Calculated properties

[PBE] Al [Fm-3m, No. 225], In_{Al}, 3.7% In doping: DOS within ~0.4 eV of EF = 0.421 states/eV per atom
[r2SCAN+rVV10] AsFeNa [P4/nmm, No. 129], neutral V_{Na}, calculated in a cell of 24 atoms: DOS within ~0.4 eV of EF = 0.592 states/eV per atom
[PBEsol] IrMoO5 [Amm2, No. 38], neutral V_{Ir}, calculated in a cell of 28 atoms: DOS within ~0.4 eV of EF = 0.274 states/eV per atom
[PBEsol] Ge3SiSn2 [P3m1, No. 156], neutral V_{Sn} (site 2 of 2), calculated in a cell of 24 atoms: DOS within ~0.4 eV of EF = 0.291 states/eV per atom